First-principles data

transition-state theory on r2SCAN+rVV10 (no better than guessing on published processes) gives the initial uptake of HfCl4 after the inhibitor acetic acid (100 Pa; a full layer wherever it stays) on bare W(110) surface versus an amorphous Si₃N₄ surface with 4.3 NH₂ per nm² and 4.3 NH per nm² (precursor at 10 Pa) (remark: this method missed its lab check on sticking probabilities; first steps on ideal surfaces, not a film's selectivity; one patch of a glass that a learned potential made; the limits are for a further step that takes 1 s or no time; the slab has a lower form; this approach missed its lab check on selectivity; uptake on Si3N4 may be too high; uptake on W(110) is rough) a minimum log10 ratio of the uptake rate on W(110) to that on Si₃N₄ at 150 °C of -21.6, a minimum log10 ratio of the uptake rate on W(110) to that on Si₃N₄ at 250 °C of -20.9, a minimum log10 ratio of the uptake rate on W(110) to that on Si₃N₄ at 350 °C of -20.4, an upper bound for the uptake rate on W(110) relative to that on Si₃N₄, as log10, at 150 °C of -13.8, an upper bound for the uptake rate on W(110) relative to that on Si₃N₄, as log10, at 250 °C of -4.1 and an upper bound for the uptake rate on W(110) relative to that on Si₃N₄, as log10, at 350 °C of -3.6.